Relaxed structures from a DFT study of the reaction N-H* + N-AlMe(OiPr)* → (N)2Al(OiPr)* + CH4 (later ligand exchange; following N-H* + AlMe2(OiPr) → N-AlMe(OiPr)* + CH4; the grafted Al is bonded to one N and two NH2 of the surface) on β-Si3N4(0001) with 6.0 NH2 and 6.0 NH per nm²

They can include metastable forms, forms that only their symmetry keeps from distorting, and reference structures, such as a clean host or a free molecule. Many lattices were held, and may come from another functional. Learned potentials proposed many of the starting structures, and made any amorphous part.

A slab (1 Al, 4 C, 54 H, 69 N, 1 O and 45 Si atoms), relaxed in r2SCAN+rVV10 with the first 60 atoms held:
174
Lattice="13.1581 0 0 -6.5791 11.3953 0 0 0 25" pbc="T T F"
H 10.907 0.976 6
H 6.859 1.361 6
H 1.971 1.461 6
H 4.328 4.775 6
H 0.28 5.159 6
H 8.55 5.26 6
H -2.251 8.573 6
H 6.859 8.958 6
H 1.971 9.058 6
H 4.546 1.866 6.36
H -0.657 2.727 6.36
H 9.268 3.005 6.359
H -2.033 5.664 6.36
H 5.922 6.525 6.36
H 2.69 6.803 6.359
H 4.546 9.463 6.36
H -0.657 10.323 6.36
H -3.89 10.602 6.359
N 8.772 0 7.197
Si 10.487 0.212 7.197
Si 7.731 1.378 7.197
Si 1.52 2.207 7.197
N -0.203 2.392 7.197
N 4.609 2.426 7.197
N 8.752 2.779 7.197
N 2.193 3.798 7.197
Si 3.908 4.011 7.197
Si 1.152 5.177 7.197
Si 8.099 6.006 7.197
N -1.97 6.225 7.197
N 6.376 6.19 7.197
N 2.173 6.577 7.197
N -4.386 7.597 7.197
Si -2.672 7.809 7.197
Si 7.731 8.975 7.197
Si 1.52 9.804 7.197
N -0.203 9.989 7.197
N 4.609 10.023 7.197
N -4.406 10.375 7.197
N 4.386 0 8.649
N 10.985 1.02 8.649
N 1.97 1.372 8.649
N 6.782 1.406 8.649
Si 5.059 1.591 8.649
Si -1.152 2.42 8.649
Si 9.251 3.586 8.649
N -2.193 3.798 8.649
N 4.406 4.818 8.649
N 0.203 5.205 8.649
N 8.549 5.171 8.649
Si -1.52 5.39 8.649
Si 5.427 6.218 8.649
Si 2.672 7.384 8.649
N 4.386 7.597 8.649
N -2.173 8.617 8.649
N 1.97 8.969 8.649
N 6.782 9.003 8.649
Si 5.059 9.188 8.649
Si -1.152 10.017 8.649
Si -3.908 11.183 8.649
N 8.769 0.001 10.133
Si 10.489 0.202 10.101
Si 7.73 1.386 10.107
Si 1.506 2.2 10.104
N -0.218 2.379 10.094
N 4.629 2.418 10.112
N 8.746 2.79 10.091
N 2.196 3.789 10.128
Si 3.913 4 10.094
Si 1.153 5.172 10.087
Si 8.091 6.007 10.102
N -1.979 6.214 10.085
N 6.364 6.198 10.092
N 2.179 6.571 10.076
N -4.382 7.599 10.136
Si -2.661 7.808 10.106
Si 7.744 8.989 10.101
Si 1.51 9.803 10.105
N -0.218 9.993 10.105
N 4.62 10.013 10.092
N -4.382 10.389 10.103
N 4.391 4.843 11.532
N 0.167 5.142 11.499
Si -1.536 5.368 11.532
Si 5.42 6.23 11.546
Si 2.642 7.368 11.544
N 1.988 8.964 11.532
N 10.979 1.009 11.55
N 1.97 1.373 11.557
N 6.798 1.411 11.574
Si 5.083 1.627 11.602
Si -1.169 2.406 11.552
Si 9.228 3.581 11.561
N 10.942 3.784 11.645
N 8.522 5.162 11.555
N -2.16 8.615 11.562
N 6.797 9.007 11.551
Si 5.076 9.192 11.553
Si -1.122 10.007 11.596
Si -3.886 11.196 11.57
N 4.415 0.018 11.716
N 4.375 7.602 11.676
N -0.166 2.395 12.936
N 8.747 2.696 12.945
N -2.024 6.244 12.914
N 6.422 6.229 12.943
N 2.069 6.502 12.873
N 4.62 10.079 12.935
N -4.4 10.32 12.948
Si 10.491 0.234 13.02
Si 7.738 1.314 13.03
Si 1.529 2.199 13.014
N 4.58 2.568 12.985
Si 3.823 4.121 12.985
Si 1.074 5.148 12.96
Si 8.124 6.001 13.015
Si -2.676 7.819 13.015
Si 7.729 8.959 13.012
Si 1.629 9.717 13.05
N -0.087 9.944 12.978
N 2.152 3.803 13.16
N -4.384 7.593 13.178
N 2.215 11.352 13.202
H 9.51 2.667 13.622
H -0.5 3.076 13.622
H -2.427 5.61 13.605
H 6.154 7.002 13.56
H 4.171 9.449 13.603
H -3.638 10.257 13.626
H 4.134 1.934 13.655
H -0.412 10.631 13.663
N 4.157 5.273 14.346
N 2.354 8.793 14.346
N 10.916 1.138 14.431
N 6.719 1.238 14.423
N 2.119 1.392 14.422
N 0.097 5.067 14.387
N 8.691 5.163 14.411
H 5.155 5.493 14.354
N -2.234 8.706 14.429
N 6.712 8.866 14.413
H -0.556 5.827 14.527
Al 2.735 6.983 14.475
H 1.837 0.43 14.556
H 11.893 1.348 14.582
H 6.06 1.992 14.562
H 8.381 4.211 14.552
H -1.25 8.896 14.565
H 6.064 9.631 14.552
H 0.656 4.92 15.219
H 3.919 4.862 15.249
H 2.492 9.39 15.157
H 10.461 0.831 15.28
H 7.182 0.981 15.285
H 2.031 1.927 15.277
H 8.686 5.695 15.27
H -2.676 8.394 15.284
H 7.198 8.629 15.269
O 2.463 6.43 16.098
H 6.582 5.943 16.186
H 5.311 7.116 16.606
H 0.84 7.626 16.564
C 5.994 6.365 17.002
C 1.647 7.063 17.066
H 2.928 8.806 17.255
H 0.392 5.32 17.37
H 5.414 5.578 17.482
H 6.66 6.826 17.733
C 2.473 8.04 17.891
C 1.021 5.997 17.954
H 1.81 5.409 18.433
H 3.279 7.503 18.4
H 1.859 8.542 18.646
H 0.402 6.448 18.735

A slab (1 Al, 3 C, 50 H, 69 N, 1 O and 45 Si atoms), relaxed in r2SCAN+rVV10 with the first 60 atoms held:
169
Lattice="13.1581 0 0 -6.5791 11.3953 0 0 0 25" pbc="T T F"
H 10.907 0.976 6
H 6.859 1.361 6
H 1.971 1.461 6
H 4.328 4.775 6
H 0.28 5.159 6
H 8.55 5.26 6
H -2.251 8.573 6
H 6.859 8.958 6
H 1.971 9.058 6
H 4.546 1.866 6.36
H -0.657 2.727 6.36
H 9.268 3.005 6.359
H -2.033 5.664 6.36
H 5.922 6.525 6.36
H 2.69 6.803 6.359
H 4.546 9.463 6.36
H -0.657 10.323 6.36
H -3.89 10.602 6.359
N 8.772 0 7.197
Si 10.487 0.212 7.197
Si 7.731 1.378 7.197
Si 1.52 2.207 7.197
N -0.203 2.392 7.197
N 4.609 2.426 7.197
N 8.752 2.779 7.197
N 2.193 3.798 7.197
Si 3.908 4.011 7.197
Si 1.152 5.177 7.197
Si 8.099 6.006 7.197
N -1.97 6.225 7.197
N 6.376 6.19 7.197
N 2.173 6.577 7.197
N -4.386 7.597 7.197
Si -2.672 7.809 7.197
Si 7.731 8.975 7.197
Si 1.52 9.804 7.197
N -0.203 9.989 7.197
N 4.609 10.023 7.197
N -4.406 10.375 7.197
N 4.386 0 8.649
N 10.985 1.02 8.649
N 1.97 1.372 8.649
N 6.782 1.406 8.649
Si 5.059 1.591 8.649
Si -1.152 2.42 8.649
Si 9.251 3.586 8.649
N -2.193 3.798 8.649
N 4.406 4.818 8.649
N 0.203 5.205 8.649
N 8.549 5.171 8.649
Si -1.52 5.39 8.649
Si 5.427 6.218 8.649
Si 2.672 7.384 8.649
N 4.386 7.597 8.649
N -2.173 8.617 8.649
N 1.97 8.969 8.649
N 6.782 9.003 8.649
Si 5.059 9.188 8.649
Si -1.152 10.017 8.649
Si -3.908 11.183 8.649
N 8.778 0.007 10.132
Si 10.506 0.196 10.114
Si 7.744 1.4 10.102
Si 1.501 2.207 10.102
N -0.226 2.384 10.102
N 4.623 2.416 10.089
N 8.773 2.795 10.1
N 2.191 3.793 10.115
Si 3.911 3.996 10.105
Si 1.149 5.167 10.108
Si 8.091 6.013 10.103
N -1.953 6.207 10.102
N 6.357 6.208 10.104
N 2.188 6.56 10.059
N -4.388 7.605 10.127
Si -2.663 7.791 10.103
Si 7.735 8.999 10.111
Si 1.498 9.822 10.076
N -0.222 10 10.092
N 4.605 9.992 10.098
N -4.406 10.404 10.098
Si 5.081 1.587 11.546
Si 2.603 7.358 11.498
N 1.91 8.956 11.515
Si -1.188 10.006 11.543
N 4.385 0.007 11.625
N 11.035 0.932 11.602
N 1.954 1.407 11.564
N 6.805 1.427 11.557
Si -1.155 2.384 11.583
Si 9.27 3.614 11.559
N 4.415 4.79 11.557
N 8.546 5.183 11.553
N 0.264 5.285 11.591
Si -1.464 5.394 11.576
Si 5.423 6.176 11.567
N -2.167 8.595 11.552
N 6.795 9.045 11.572
Si 5.081 9.21 11.58
Si -3.918 11.227 11.556
N -2.167 3.797 11.651
N 4.369 7.591 11.731
N 4.563 2.43 12.923
N 8.79 2.724 12.941
N 6.438 6.211 12.93
N -2.007 6.262 12.946
Si 1.488 9.852 12.929
N -0.192 10.018 12.941
N -4.398 10.357 12.932
Si 10.498 0.075 13.049
Si 7.739 1.382 13.017
Si 1.562 2.288 13.02
N -0.14 2.465 12.955
Si 8.13 6.021 13.018
N 2.322 6.669 13.003
Si -2.686 7.831 13.025
Si 7.743 8.997 13.05
N 4.367 9.818 12.997
N 2.218 3.883 13.149
Si 3.929 4.01 13.052
Si 1.266 5.328 13.06
N -4.389 7.609 13.154
N 2.186 11.389 13.174
H 4.136 1.803 13.606
H 9.563 2.638 13.603
H -0.455 3.2 13.592
H -2.407 5.633 13.642
H -3.67 10.356 13.644
H -0.509 10.728 13.605
Al 3.66 8.09 13.67
H 5.97 6.473 13.792
N 11.004 0.996 14.417
N 6.735 1.297 14.421
H 11.963 1.329 14.408
N 2.144 1.463 14.418
N 0.235 5.228 14.447
N 8.67 5.197 14.432
N -2.276 8.73 14.434
N 2.025 8.94 14.383
H 6.02 2.004 14.535
N 4.529 4.582 14.55
N 6.904 9.163 14.532
H 6.27 9.958 14.52
H 1.797 0.537 14.626
H 8.405 4.23 14.561
H 5.538 4.505 14.623
H -0.48 5.931 14.575
H 1.394 8.179 14.623
H -1.319 8.957 14.648
H 4.276 5.521 14.841
H 6.331 8.374 14.817
O 4.537 7.455 15.039
H 2.228 2.033 15.25
H 2.113 9.587 15.163
H 10.751 0.628 15.325
H 7.236 1.139 15.285
H 0.709 5.005 15.314
H 8.622 5.729 15.29
H -2.836 8.551 15.256
H 2.208 7.061 16.325
C 4.296 7.683 16.422
H 4.082 8.757 16.579
H 3.329 5.798 16.845
C 3.106 6.867 16.916
H 6.395 7.946 16.903
H 5.8 6.274 17.024
C 5.549 7.325 17.206
H 2.888 7.104 17.962
H 5.386 7.458 18.279

A slab (1 Al, 3 C, 50 H, 69 N, 1 O and 45 Si atoms), relaxed in r2SCAN+rVV10 with the first 60 atoms held:
169
Lattice="13.1581 0 0 -6.5791 11.3953 0 0 0 25" pbc="T T F"
H 10.907 0.976 6
H 6.859 1.361 6
H 1.971 1.461 6
H 4.328 4.775 6
H 0.28 5.159 6
H 8.55 5.26 6
H -2.251 8.573 6
H 6.859 8.958 6
H 1.971 9.058 6
H 4.546 1.866 6.36
H -0.657 2.727 6.36
H 9.268 3.005 6.359
H -2.033 5.664 6.36
H 5.922 6.525 6.36
H 2.69 6.803 6.359
H 4.546 9.463 6.36
H -0.657 10.323 6.36
H -3.89 10.602 6.359
N 8.772 0 7.197
Si 10.487 0.212 7.197
Si 7.731 1.378 7.197
Si 1.52 2.207 7.197
N -0.203 2.392 7.197
N 4.609 2.426 7.197
N 8.752 2.779 7.197
N 2.193 3.798 7.197
Si 3.908 4.011 7.197
Si 1.152 5.177 7.197
Si 8.099 6.006 7.197
N -1.97 6.225 7.197
N 6.376 6.19 7.197
N 2.173 6.577 7.197
N -4.386 7.597 7.197
Si -2.672 7.809 7.197
Si 7.731 8.975 7.197
Si 1.52 9.804 7.197
N -0.203 9.989 7.197
N 4.609 10.023 7.197
N -4.406 10.375 7.197
N 4.386 0 8.649
N 10.985 1.02 8.649
N 1.97 1.372 8.649
N 6.782 1.406 8.649
Si 5.059 1.591 8.649
Si -1.152 2.42 8.649
Si 9.251 3.586 8.649
N -2.193 3.798 8.649
N 4.406 4.818 8.649
N 0.203 5.205 8.649
N 8.549 5.171 8.649
Si -1.52 5.39 8.649
Si 5.427 6.218 8.649
Si 2.672 7.384 8.649
N 4.386 7.597 8.649
N -2.173 8.617 8.649
N 1.97 8.969 8.649
N 6.782 9.003 8.649
Si 5.059 9.188 8.649
Si -1.152 10.017 8.649
Si -3.908 11.183 8.649
N 8.768 0.002 10.102
Si 10.48 0.213 10.096
Si 7.737 1.39 10.096
Si 1.508 2.2 10.103
N -0.216 2.391 10.091
N 4.615 2.407 10.096
N 8.753 2.797 10.093
N 2.195 3.79 10.12
Si 3.913 3.996 10.109
Si 1.161 5.173 10.098
Si 8.078 6.008 10.108
N -1.963 6.212 10.092
N 6.338 6.213 10.126
N 2.204 6.58 10.106
N -4.382 7.594 10.131
Si -2.659 7.798 10.105
Si 7.749 8.982 10.085
Si 1.505 9.81 10.092
N -0.219 9.978 10.101
N 4.608 10.012 10.08
N -4.388 10.379 10.092
N 10.975 1.022 11.534
N 1.957 1.351 11.547
N 6.793 1.408 11.542
Si 5.077 1.563 11.548
Si -1.165 2.407 11.549
N 0.198 5.177 11.532
N 1.973 8.984 11.521
N 6.794 8.997 11.524
Si 5.091 9.256 11.545
Si 9.24 3.6 11.557
N 10.959 3.795 11.649
N 4.385 4.802 11.572
N 8.54 5.184 11.555
Si -1.514 5.379 11.55
Si 5.408 6.188 11.61
Si 2.625 7.399 11.577
N -2.165 8.589 11.569
Si -1.126 9.976 11.589
Si -3.898 11.18 11.559
N -2.175 11.362 11.669
N 4.376 7.635 11.883
N -0.162 2.376 12.932
N 4.567 2.418 12.921
N 8.725 2.748 12.944
N -2.018 6.246 12.938
N 2.103 6.478 12.912
N 4.6 10.075 12.929
N -4.424 10.307 12.939
Si 10.495 0.225 13.004
Si 7.726 1.359 13
Si 1.535 2.174 13.015
Si 3.884 3.973 13.041
Si 1.111 5.101 12.999
Si 8.125 5.984 13.036
N 6.434 6.166 12.968
Si -2.688 7.814 13.027
Si 7.71 8.941 12.983
Si 1.622 9.802 13.028
N -0.1 9.948 12.983
N 8.79 0.024 13.096
N 2.175 3.764 13.133
N 8.753 7.588 13.197
H 4.178 1.786 13.619
H 9.494 2.674 13.614
H -0.504 3.035 13.633
H -2.412 5.604 13.627
H -3.663 10.24 13.618
H -0.424 10.661 13.643
H 5.97 6.468 13.822
H 2.528 6.739 13.79
Al 4.205 8.616 13.979
N 2.419 8.983 14.305
N 10.893 1.137 14.421
N 6.736 1.237 14.41
N 2.112 1.379 14.426
N 0.137 5.035 14.421
N 8.698 5.171 14.443
N -2.267 8.726 14.431
N 6.603 9.01 14.363
H 1.851 0.43 14.638
H 11.865 1.342 14.606
H 6.057 1.96 14.602
H 8.413 4.213 14.594
H 5.441 4.493 14.629
N 4.43 4.557 14.553
H -0.502 5.798 14.595
H -1.29 8.949 14.565
H 6.429 9.982 14.611
H 4.182 5.5 14.845
H 1.867 8.313 14.825
O 4.509 7.323 15.128
H 7.226 0.947 15.247
H 2.249 1.953 15.245
H 6.993 8.534 15.171
H 10.412 0.818 15.253
H 0.638 4.766 15.258
H 8.699 5.71 15.297
H -2.706 8.421 15.29
H 6.749 6.75 16.423
C 4.721 7.521 16.517
H 5.037 8.565 16.702
H 5.53 5.552 16.874
C 5.831 6.596 17
H 2.654 7.973 16.962
H 3.082 6.253 17.099
C 3.43 7.275 17.284
H 6.054 6.77 18.056
H 3.582 7.398 18.361

A slab (1 Al, 3 C, 50 H, 69 N, 1 O and 45 Si atoms), relaxed in r2SCAN+rVV10 with the first 60 atoms held:
169
Lattice="13.1581 0 0 -6.5791 11.3953 0 0 0 25" pbc="T T F"
H 10.907 0.976 6
H 6.859 1.361 6
H 1.971 1.461 6
H 4.328 4.775 6
H 0.28 5.159 6
H 8.55 5.26 6
H -2.251 8.573 6
H 6.859 8.958 6
H 1.971 9.058 6
H 4.546 1.866 6.36
H -0.657 2.727 6.36
H 9.268 3.005 6.359
H -2.033 5.664 6.36
H 5.922 6.525 6.36
H 2.69 6.803 6.359
H 4.546 9.463 6.36
H -0.657 10.323 6.36
H -3.89 10.602 6.359
N 8.772 0 7.197
Si 10.487 0.212 7.197
Si 7.731 1.378 7.197
Si 1.52 2.207 7.197
N -0.203 2.392 7.197
N 4.609 2.426 7.197
N 8.752 2.779 7.197
N 2.193 3.798 7.197
Si 3.908 4.011 7.197
Si 1.152 5.177 7.197
Si 8.099 6.006 7.197
N -1.97 6.225 7.197
N 6.376 6.19 7.197
N 2.173 6.577 7.197
N -4.386 7.597 7.197
Si -2.672 7.809 7.197
Si 7.731 8.975 7.197
Si 1.52 9.804 7.197
N -0.203 9.989 7.197
N 4.609 10.023 7.197
N -4.406 10.375 7.197
N 4.386 0 8.649
N 10.985 1.02 8.649
N 1.97 1.372 8.649
N 6.782 1.406 8.649
Si 5.059 1.591 8.649
Si -1.152 2.42 8.649
Si 9.251 3.586 8.649
N -2.193 3.798 8.649
N 4.406 4.818 8.649
N 0.203 5.205 8.649
N 8.549 5.171 8.649
Si -1.52 5.39 8.649
Si 5.427 6.218 8.649
Si 2.672 7.384 8.649
N 4.386 7.597 8.649
N -2.173 8.617 8.649
N 1.97 8.969 8.649
N 6.782 9.003 8.649
Si 5.059 9.188 8.649
Si -1.152 10.017 8.649
Si -3.908 11.183 8.649
N 8.778 0.006 10.133
Si 10.506 0.196 10.115
Si 7.744 1.4 10.102
Si 1.501 2.208 10.102
N -0.226 2.384 10.102
N 4.623 2.417 10.088
N 8.774 2.794 10.1
N 2.19 3.794 10.116
Si 3.911 3.996 10.104
Si 1.149 5.169 10.108
Si 8.091 6.013 10.103
N -1.952 6.207 10.102
N 6.357 6.208 10.103
N 2.19 6.561 10.06
N -4.388 7.605 10.128
Si -2.663 7.79 10.103
Si 7.735 8.999 10.111
Si 1.498 9.821 10.075
N -0.223 10.002 10.091
N 4.605 9.992 10.099
N -4.407 10.405 10.098
Si 5.08 1.588 11.545
Si 2.607 7.359 11.5
N 1.909 8.955 11.515
Si -1.19 10.009 11.54
N 4.383 0.008 11.623
N 11.034 0.932 11.604
N 1.954 1.409 11.564
N 6.805 1.428 11.557
Si -1.155 2.384 11.584
Si 9.272 3.613 11.558
N 4.416 4.791 11.555
N 8.547 5.181 11.552
N 0.266 5.288 11.593
Si -1.463 5.394 11.576
Si 5.424 6.177 11.565
N -2.167 8.596 11.551
N 6.795 9.046 11.574
Si 5.081 9.209 11.581
Si -3.919 11.229 11.555
N -2.166 3.797 11.651
N 4.371 7.592 11.731
N 4.561 2.43 12.923
N 8.793 2.722 12.94
N 6.441 6.211 12.927
N -2.006 6.263 12.945
Si 1.483 9.852 12.926
N -0.196 10.024 12.937
N -4.397 10.357 12.929
Si 7.74 1.381 13.017
Si 1.562 2.29 13.021
N -0.139 2.468 12.956
Si 3.931 4.011 13.049
Si 8.133 6.02 13.017
N 2.328 6.669 13.005
Si -2.683 7.832 13.024
Si 7.748 8.995 13.049
N 4.366 9.816 12.999
Si 10.497 0.074 13.05
Si 1.268 5.33 13.063
N 2.22 3.884 13.156
N -4.386 7.608 13.156
N 2.184 11.387 13.174
H 4.132 1.802 13.604
H 9.564 2.637 13.604
H -0.455 3.202 13.593
H -2.406 5.633 13.642
H -3.671 10.36 13.644
H -0.51 10.739 13.598
Al 3.654 8.098 13.685
H 5.974 6.504 13.78
N 11.005 0.992 14.421
N 6.735 1.297 14.42
H 11.963 1.326 14.404
N 2.144 1.461 14.418
N 0.234 5.234 14.448
N 8.673 5.194 14.429
N -2.275 8.734 14.432
N 2.007 8.935 14.378
H 6.017 2.002 14.531
N 4.541 4.59 14.541
N 6.913 9.16 14.534
H 6.24 9.922 14.501
H 1.793 0.535 14.622
H 8.408 4.228 14.561
H 5.55 4.503 14.606
H -0.481 5.939 14.567
H 1.383 8.165 14.606
H -1.322 8.982 14.638
H 4.305 5.542 14.803
H 6.379 8.355 14.845
O 4.548 7.471 15.037
H 2.078 9.579 15.161
H 10.768 0.607 15.326
H 7.235 1.142 15.286
H 2.223 2.029 15.252
H 0.708 5.027 15.318
H 8.639 5.726 15.288
H -2.831 8.559 15.256
C 4.408 7.482 16.448
H 3.042 5.798 16.484
H 2.242 7.38 16.577
H 5.463 9.361 16.71
H 3.697 9.52 16.655
H 5.248 6.891 16.848
C 3.117 6.806 16.898
C 4.523 8.893 17.011
H 3.087 6.732 17.989
H 4.478 8.875 18.104

A slab (1 Al, 3 C, 50 H, 69 N, 1 O and 45 Si atoms), relaxed in r2SCAN+rVV10 with the first 60 atoms held:
169
Lattice="13.1581 0 0 -6.5791 11.3953 0 0 0 25" pbc="T T F"
H 10.907 0.976 6
H 6.859 1.361 6
H 1.971 1.461 6
H 4.328 4.775 6
H 0.28 5.159 6
H 8.55 5.26 6
H -2.251 8.573 6
H 6.859 8.958 6
H 1.971 9.058 6
H 4.546 1.866 6.36
H -0.657 2.727 6.36
H 9.268 3.005 6.359
H -2.033 5.664 6.36
H 5.922 6.525 6.36
H 2.69 6.803 6.359
H 4.546 9.463 6.36
H -0.657 10.323 6.36
H -3.89 10.602 6.359
N 8.772 0 7.197
Si 10.487 0.212 7.197
Si 7.731 1.378 7.197
Si 1.52 2.207 7.197
N -0.203 2.392 7.197
N 4.609 2.426 7.197
N 8.752 2.779 7.197
N 2.193 3.798 7.197
Si 3.908 4.011 7.197
Si 1.152 5.177 7.197
Si 8.099 6.006 7.197
N -1.97 6.225 7.197
N 6.376 6.19 7.197
N 2.173 6.577 7.197
N -4.386 7.597 7.197
Si -2.672 7.809 7.197
Si 7.731 8.975 7.197
Si 1.52 9.804 7.197
N -0.203 9.989 7.197
N 4.609 10.023 7.197
N -4.406 10.375 7.197
N 4.386 0 8.649
N 10.985 1.02 8.649
N 1.97 1.372 8.649
N 6.782 1.406 8.649
Si 5.059 1.591 8.649
Si -1.152 2.42 8.649
Si 9.251 3.586 8.649
N -2.193 3.798 8.649
N 4.406 4.818 8.649
N 0.203 5.205 8.649
N 8.549 5.171 8.649
Si -1.52 5.39 8.649
Si 5.427 6.218 8.649
Si 2.672 7.384 8.649
N 4.386 7.597 8.649
N -2.173 8.617 8.649
N 1.97 8.969 8.649
N 6.782 9.003 8.649
Si 5.059 9.188 8.649
Si -1.152 10.017 8.649
Si -3.908 11.183 8.649
N 8.775 -0.001 10.133
Si 10.494 0.194 10.089
Si 7.74 1.389 10.103
Si 1.505 2.209 10.101
N -0.221 2.396 10.097
N 4.621 2.412 10.094
N 8.761 2.795 10.099
N 2.193 3.798 10.132
Si 3.915 3.994 10.101
Si 1.16 5.191 10.101
Si 8.085 6.009 10.101
N -1.963 6.215 10.093
N 6.362 6.179 10.093
N 2.173 6.594 10.095
N 8.769 7.599 10.133
Si -2.669 7.801 10.102
Si 7.731 8.989 10.113
Si 1.508 9.8 10.11
N -0.215 9.989 10.087
N 4.615 10.004 10.098
N -4.403 10.391 10.091
N 10.976 1.023 11.543
Si 5.412 6.192 11.549
Si -1.163 10.01 11.542
Si -3.903 11.202 11.544
N 4.391 0.007 11.624
N 1.938 1.373 11.557
N 6.807 1.426 11.562
Si 5.087 1.587 11.555
Si -1.17 2.423 11.55
Si 9.244 3.612 11.555
N 4.416 4.781 11.56
N 0.215 5.215 11.557
N 8.531 5.186 11.563
Si -1.504 5.398 11.555
Si 2.664 7.406 11.558
N 4.383 7.568 11.611
N -2.169 8.603 11.551
N 1.951 8.978 11.57
N 6.794 9.016 11.575
Si 5.063 9.157 11.565
N -2.195 3.811 11.653
Si 10.461 0.141 12.93
N 4.56 2.437 12.939
N 8.753 2.725 12.935
N 6.418 6.228 12.937
N -2.022 6.262 12.935
N 2.182 6.518 12.938
N -0.16 10.033 12.908
N 4.528 9.985 12.922
N -4.367 10.323 12.921
Si 7.726 1.359 13.035
Si 1.53 2.201 13.021
N -0.182 2.424 12.959
Si 3.893 4.006 13.018
Si 1.15 5.164 13.016
Si 8.114 6.031 13.02
Si -2.681 7.84 13.022
Si 7.725 8.994 13.049
Si 1.522 9.793 13.063
N 8.782 0.002 13.194
N 2.184 3.789 13.183
N -4.387 7.614 13.199
H 4.15 1.798 13.621
H -0.463 3.185 13.587
H -2.424 5.626 13.624
H 2.936 6.482 13.626
H 6.06 6.898 13.616
H -3.61 10.286 13.605
H -0.535 10.637 13.635
H 9.368 2.9 13.722
H 12.108 1.229 14.195
N 6.761 1.307 14.45
N 2.071 1.357 14.424
N 4.341 4.903 14.42
N 0.136 5.088 14.418
N 8.643 5.18 14.44
N -2.215 8.729 14.427
H 1.792 0.391 14.533
N 11.335 0.594 14.451
H -0.517 5.851 14.545
H 1.628 8.003 14.548
N 6.76 9.114 14.467
H 6.059 2.006 14.637
H 8.177 4.303 14.636
H 5.322 5.104 14.553
H -1.228 8.893 14.585
N 1.783 9.003 14.551
Al 5.207 10.019 14.614
H 2.593 9.242 15.117
H 10.808 0.99 15.222
H 7.146 0.874 15.276
H 1.992 1.872 15.291
H 3.899 4.615 15.283
H 0.639 4.895 15.275
H 8.641 5.765 15.267
H -2.677 8.437 15.279
H 7.242 8.754 15.283
H 4.929 7.15 15.825
O 4.322 9.728 16.07
H 3.257 7.259 16.387
C 4.302 7.393 16.686
C 4.543 8.826 17.133
H 4.525 6.683 17.49
H 5.593 8.91 17.47
H 2.589 9.125 17.979
C 3.635 9.21 18.29
H 3.819 10.244 18.588
H 3.798 8.561 19.156
